Computed values

We ran DFT-PBEsol on the band of the bend of GeH bonded to three Ge (2 modes per cell) at the reacting site after the step SiH4(g) → SiH3* + H* (at the two atoms of one dimer (bare Ge and bare Ge)) on Ge(001)-2×1 with all other surface sites capped by Cl (2.6 nm² per periodic cell) (remark: not checked against measurements; the product may have lower forms; rough, from few k-points) and found that its integrated IR absorption intensity per cell, summed over both in-plane polarisations is 860 km/mol. When the band of the bend of SiH bonded to three Si (4 modes per cell) at the reacting site after the step O-H* + O-MoO2Cl* → (O)2MoO2* + HCl (earlier: MoO2Cl2 binds at O-H and loses Cl as HCl) on OH/H-terminated Si(100)-(2×1) (one of each per dimer, all OH on the same side of the dimer row) (1.2 nm² per periodic cell) is calculated with r2SCAN+rVV10 (remark: not checked against measurements; the product may have lower forms), the infrared intensity per cell for polarization perpendicular to the surface is 0.6 km/mol. When the band of the bend of OH bonded to Si (mixed with the Si-O stretch of OH bonded to Si; the higher in wavenumber of 2 such; one mode per cell) at the reacting site before the step O-HfCl3* + MeNH2 → O-HfCl2(NHMe)* + HCl (earlier: HfCl4 binds at O-H and loses Cl as HCl) on low-cristobalite SiO2(101) (single-silanol coverage: 4.9 nm⁻²) (1.6 nm² per periodic cell) is calculated with rev-vdW-DF2 (remark: not checked against measurements), the infrared intensity per cell for polarization perpendicular to the surface is 48 km/mol. We ran rev-vdW-DF2 on the band of the C-O stretch of O bonded to C and two Mo (the lower in wavenumber of 2 such; one mode per cell) at the reacting site after the step W(CO)6 → W(CO)5* + CO* on pristine Mo(110) slab (1.1 nm² per periodic cell) (remark: not checked against measurements; the product may have lower forms) and found that its infrared intensity per cell for polarization perpendicular to the surface is 1.1 km/mol.